[r²SCAN] wurtzite ZnO [P63mc], Na on Zn's site next to interstitial H, charge 0 (remark: such values missed their lab check, which had only other elements): Zn 2p binding energy shift from the defect-free crystal in the initial-state approximation, for one atom 2.3 Å from the defect centre (lower value of 2 site types at this distance) = 0.47 eV, zinc 2p initial-state chemical shift in binding energy, referenced to the perfect lattice and averaged over the 2 atoms in the higher-valued of 2 distinct sets lying 2.3 Å from the centre of the defect = 0.56 eV, initial-state Zn 2p BE shift vs. the perfect crystal (avg. of 3 atoms, 4.0 Å from defect center) = 0.17 eV, ΔEB(Zn 2p) w.r.t. perfect bulk (initial-state approx., 1 atom, 4.8 Å from defect center) = -0.23 eV
[r²SCAN] monoclinic IGZO (InGaZnO₄) [P2/m], H interstitial complexed with a N-on-O substitution (Hᵢ–N_O), row-ordered Ga/Zn, charge state 0, at the O site coordinated by 2 Ga (1.90 Å) and 2 Zn (1.99–2.34 Å) (remark: such values missed their lab check, which had only other elements): ΔEB(Zn 2p) w.r.t. perfect bulk (initial-state approx., 1 atom, 2.0 Å from defect center) = 0.05 eV, initial-state Ga 2p BE shift vs. the perfect crystal (avg. of 2 atoms, 2.0 Å from defect center) = -0.11 eV, ΔEB(In 3d) w.r.t. perfect bulk (initial-state approx., 1 atom, 2.8 Å from defect center) = 0.17 eV, ΔEB(Zn 2p) w.r.t. perfect bulk (initial-state approx., 1 atom, 3.1 Å from defect center) = 0.17 eV, ΔEB(In 3d) w.r.t. perfect bulk (initial-state approx., 1 atom, 4.3 Å from defect center) = -0.05 eV